PBEsol run on Sc3InN4 in C2/m, (010) surface, 8.0 Å film finished: CBM depth below vacuum = 3.38 eV
LDA run on monoclinic ordered Bi2S1.5Te1.5(010) in Cm, No. 8, 4.2 Å film finished: CBM depth below vacuum = 3.48 eV
PBEsol run on orthorhombic tantalum(V) oxide(100) in Cmmm, No. 65, 3.9 Å film finished: CBM depth below vacuum = 3.92 eV; vs measured: Ta2O5 (phase not stated): electron affinity 3.3 eV
PBE+D3 run on trigonal lanthanum lutetium oxide(11-20) in P3m1, No. 156, 5.6 Å film finished: CBM depth below vacuum = 1.36 eV
PBE run on monoclinic Bi2Sb2Se3Te3(010) in Cm, No. 8, 8.4 Å film finished: CBM depth below vacuum = 4.03 eV
PBE+D3(BJ) run on wurtzite cuprous chloride(11-20) in P6_3mc, No. 186, 3.7 Å film finished: CBM depth below vacuum = 3.12 eV
r²SCAN run on zinc-blende tin monocarbide(110) in F-43m, No. 216, 5.3 Å film, hydrogen-capped finished: CBM depth below vacuum = 2.25 eV
PBE run on rutile (titania), (001) surface plane, 5.9 Å film finished: CBM depth below vacuum = 4.16 eV; vs measured: TiO2 (rutile, P42/mnm): electron affinity 3.9 eV (approximate)
LAK run on tetragonal lanthanum copper oxyselenide(100) in P4/nmm, No. 129, 4.0 Å film finished: CBM depth below vacuum = 2.75 eV
optB88-vdW run on rhombohedral zinc silicon nitride(11-20) in R3m, No. 160, 4.6 Å film finished: CBM depth below vacuum = 4.56 eV
TPSS run on zinc-blende mercuric selenide(110) in F-43m, No. 216, 8.9 Å film finished: CBM depth below vacuum = 4.71 eV
rev-vdW-DF2 run on orthorhombic Sr2PdO3(001) in Immm, No. 71, 6.4 Å film finished: CBM depth below vacuum = 2.89 eV
optB86b-vdW run on trigonal ordered CdS0.5Se0.5(11-20) in P3m1, No. 156, 8.4 Å film finished: CBM depth below vacuum = 4.38 eV
optB88-vdW run on orthorhombic Cd4ZnS2Se3(100) in Imm2, No. 44, 8.3 Å film finished: CBM depth below vacuum = 4.27 eV
HSE06@PBE run on trigonal WSeTe in P-3m1, No. 164, 2D form, 3 layers (remark: doubtful) finished: CBM depth below vacuum = 3.84 eV
PBEsol+D3(BJ) run on MgZn4S5 in R3m, (11-20) surface, 7.6 Å film finished: CBM depth below vacuum = 3.09 eV
PBE+D3(BJ) run on CdI2-type nickel(IV) oxide, 2D form, 1 layer finished: CBM depth below vacuum = 6.90 eV
PBEsol run on trigonal ordered InP0.5As0.5(11-20) in P3m1, No. 156, 8.4 Å film finished: CBM depth below vacuum = 3.96 eV
PBEsol run on wurtzite Si0.5Ge0.5(11-20) in P6_3mc, No. 186, 9.9 Å film, hydrogen-capped finished: CBM depth below vacuum = 3.33 eV
PBE run on rhombohedral ordered Mg0.5Zn0.5O(10-10) in R-3m, No. 166, 4.4 Å film finished: CBM depth below vacuum = 3.28 eV
r²SCAN+D3(BJ) run on trigonal ordered AlSe0.5S0.5 in P3m1, No. 156, 2D form, 4 layers (remark: doubtful) finished: CBM depth below vacuum = 4.09 eV
PBE run on tetragonal RbTlO(100) in P4/nmm, No. 129, 7.6 Å film finished: CBM depth below vacuum = 2.78 eV
TPSS run on monoclinic Mg2SnBr6 in C2/m, No. 12, 2D form, 2 layers finished: CBM depth below vacuum = 3.42 eV
HSE06 run on rutile GeO2 in P42/mnm, (100) surface, 4.5 Å film finished: CBM depth below vacuum = 5.79 eV
PBE run on trigonal trimagnesium dibismuthide(11-20), 4.7 Å film finished: CBM depth below vacuum = 3.21 eV
PBE0@PBE run on monoclinic Ga3PAsSb(010) in Cm, No. 8, 8.1 Å film finished: CBM depth below vacuum = 3.41 eV
HSE06@PBE run on tetragonal zirconium oxide(100), 7.2 Å film finished: CBM depth below vacuum = 1.71 eV; vs measured: ZrO2 (phase not stated): electron affinity 2.5 eV
r²SCAN+D3(BJ) run on CdI2-type magnesium dichloride, 2D form, 2 layers finished: CBM depth below vacuum = 1.77 eV
LDA run on 3R-MoSSe in R3m, sheet, 1 layer (remark: doubtful) finished: CBM depth below vacuum = 4.51 eV
LDA run on trigonal Al4N3P(11-20) in P3m1, No. 156, 8.2 Å film finished: CBM depth below vacuum = 3.58 eV
HSE06 run on bismuth(III) telluride, 2D form finished: CBM depth below vacuum = 4.29 eV
r²SCAN+D3(BJ) run on rhombohedral ordered GaTe0.5S0.5 in R3m, No. 160, 2D form, 1 layer (remark: doubtful) finished: CBM depth below vacuum = 4.29 eV